DFT results

## platinum tin phosphide (Pt5SnP) [P4/mmm, tetragonal]
r2SCAN meta-GGA results
real relative permittivity (n² − k²) at 633 nm: 7.8
imaginary part of the relative permittivity at 633 nm: 21

## Sc-Ni-Ir-Al compound Sc2NiIrAl4 [Amm2, orthorhombic]
r2SCAN meta-GGA results
real relative permittivity (n² − k²) at 633 nm: -1.6
imaginary part of the relative permittivity at 633 nm: 17

## Mg-Rh-In compound MgRh4In3 [I4/mmm, tetragonal]
r2SCAN meta-GGA results
real relative permittivity (n² − k²) at 633 nm: 0.10
imaginary part of the relative permittivity at 633 nm: 20

## Pd-Pt-Au compound Pd5PtAu6 [Immm, orthorhombic]
r2SCAN meta-GGA results
real relative permittivity (n² − k²) at 633 nm: -8.1
imaginary part of the relative permittivity at 633 nm: 16

## MoPt6Cu [P4/mmm]
r2SCAN meta-GGA results
real relative permittivity (n² − k²) at 633 nm: -18
imaginary part of the relative permittivity at 633 nm: 53

## Ba4GaI2Br [P2/m, monoclinic]
r²SCAN+rVV10 results
real relative permittivity (n² − k²) at 633 nm: 1.1
imaginary part of the relative permittivity at 633 nm: 4.1

## Zr6Pd16Al7 [Fm-3m]
r2SCAN meta-GGA results
real relative permittivity (n² − k²) at 633 nm: -3.5
imaginary part of the relative permittivity at 633 nm: 19

## copper manganese oxide (CuMn2O6) [P-31m, trigonal]
r²SCAN+U+rVV10 results
real relative permittivity (n² − k²) at 633 nm: 6.9
imaginary part of the relative permittivity at 633 nm: 4.8

## Pt2AsTe [R3m, rhombohedral]
r²SCAN+rVV10 results
real relative permittivity (n² − k²) at 633 nm: -13
imaginary part of the relative permittivity at 633 nm: 20

## Zr-Ni-Zn compound ZrNiZn2 [Pmmn, orthorhombic]
r2SCAN meta-GGA results
real relative permittivity (n² − k²) at 633 nm: -2.2
imaginary part of the relative permittivity at 633 nm: 15

## strontium silver nitride (Sr2AgN) [Cmcm, orthorhombic]
r2SCAN meta-GGA results
real relative permittivity (n² − k²) at 633 nm: 1.7
imaginary part of the relative permittivity at 633 nm: 14

## Ca-La-Sn compound CaLa3Sn12 [P4/mmm, tetragonal]
r2SCAN meta-GGA results
real relative permittivity (n² − k²) at 633 nm: -20
imaginary part of the relative permittivity at 633 nm: 21